DFT results

SnGe3Te4 in Cm, -1.5% biaxial strain in the (001) plane, other dimensions held by r²SCAN -> electron band mass 0.18 m₀
Mg2ZnO3 in P-3m1 by r²SCAN -> electron band mass 0.38 m₀
GaB3N3P in P3m1 by r2SCAN+rVV10 (remark: doubtful) -> electron band mass 0.43 m₀
Sr3MgNb2O9 in P-3m1 by r²SCAN -> electron band mass 0.71 m₀
ordered BaZr0.5Ti0.5O3 in Amm2 by WC -> electron band mass 0.57 m₀
ordered InSe0.5S0.5, nanosheet by GGA-PBEsol -> electron band mass 0.21 m₀
ordered Ga0.75Al0.25P0.25As0.75 in Amm2, +0.8% uniaxial strain parallel to [010] by GLLB-SC -> electron band mass 0.08 m₀
CaMg2Sb2 in P-3m1, -1.2% uniaxial strain parallel to [1-100] by GGA-PBE -> electron band mass 0.30 m₀
PbAl2ZrO6 in R32 by GGA-PBE -> electron band mass 1.31 m₀
SiO2 in P6222, -4.5% uniaxial strain along [1-100] by GGA-PBEsol -> electron band mass 0.52 m₀; vs experiment: SiO2 (amorphous): electron mass 0.5 m_e (film, tunnelling effective mass, thermally grown thin oxide, Fowler-Nordheim tunnelling)
SnZrS4 in P-3m1 by PBE+D3(BJ) -> electron band mass 0.49 m₀
NaAgTa2O6 in R3 by PBE+U -> electron band mass 0.47 m₀
ordered InP0.8As0.2 in I-4m2 by r²SCAN -> electron band mass 0.06 m₀
Cd3SnS2Se2 in P3m1 by SCAN -> electron band mass 0.24 m₀
LiAgCl2 in R-3m, -2% uniaxial strain parallel to [0001] by GGA-PBEsol -> electron band mass 0.37 m₀
ordered Hf0.25Zr0.75S2 in Amm2 by LAK -> electron band mass 0.28 m₀
rock-salt silver(I) chloride, biaxial ε∥ = +1%, (001) plane by TASK -> electron band mass 0.30 m₀; vs experiment: unstrained AgCl (Fm-3m): electron mass 0.43 m_e (polaron)
ordered Ge0.75Si0.25O2 in P2/m, (010)-plane biaxial strain: +2.4%, cell clamped out of plane by PW91 -> electron band mass 0.25 m₀
wurtzite gallium(III) phosphide, +0.8% uniaxial strain parallel to [11-20] by GGA-PBEsol -> electron band mass 0.18 m₀; vs experiment: unstrained GaP (zincblende, F-43m): electron mass 0.35 m_e (X minimum)
ordered Ge0.2Si0.8 in R3m, biaxial ε∥ = +1.5%, (0001) plane by GFN1-xTB (tight binding) -> electron band mass 0.35 m₀
RbNaSe in Cmcm by GGA-PBE -> electron band mass 0.23 m₀
PbFCl-type zirconium oxysulfide, biaxial ε∥ = -1.5%, (001) plane by GGA-PBEsol -> electron band mass 0.41 m₀
wurtzite cadmium telluride by GGA-PBEsol -> electron band mass 0.05 m₀; vs experiment: CdTe (F-43m): electron mass 0.096 m_e (298 K, density-of-states)
AlIn3PSb3 in R3m by r²SCAN (remark: doubtful) -> electron band mass 0.05 m₀
LaInSc2O6 in R3 by GGA-PBEsol -> electron band mass 0.55 m₀
Ba3ZrHf2O9 in P-3m1 by GGA-PBEsol -> electron band mass 0.46 m₀
MgHg2S2Se in P3m1 by GLLB-SC -> electron band mass 0.08 m₀
CsRbO in F-43m, (001)-plane biaxial strain: -1.5%, cell clamped out of plane by GGA-PBEsol -> electron band mass 0.33 m₀
CaPbZrTiO6 in Pm, biaxial ε∥ = +1%, (010) plane by GGA-PBE (remark: doubtful) -> electron band mass 1.00 m₀
ZrSn2S6 in C2/m, biaxial ε∥ = -2.25%, (001) plane by LDA -> electron band mass 0.64 m₀
ordered Ge0.5Si2.5N4 in Pm by GFN1-xTB (tight binding) -> electron band mass 0.89 m₀
CaTlInN2 in Cm by GGA-PBEsol (remark: doubtful: the gap is so narrow that the bands may be inverted) -> electron band mass 0.07 m₀